According to GW (G0W0@r2SCAN), SrSnN₂O₈ (space group #12) has a calculated smallest direct gap of 5.418 eV.

At the rev-vdW-DF2 level, orthorhombic molybdenum monoboride ((001) biaxial strain, ε∥ = +1.6%, ε⊥ = 0) shows a density of states within about 0.2 eV of the Fermi level of 0.494 states/eV per atom, a mean Fermi velocity of 5.500 10⁵ m/s, an energy relative to the unstrained cell of 11.36 meV/atom and a mean in-plane stress, positive in tension of 10.80 GPa.

According to MACE-MPA-0 (machine-learned potential), MgCN2 (space group R-3m) (at 12 GPa) has a volume of 10.4 Å³/atom.

At the PBEsol+D3(BJ) level, Li₂InI₃ (space group #115) (P = 4 GPa) shows a calculated band gap of 1.47 eV.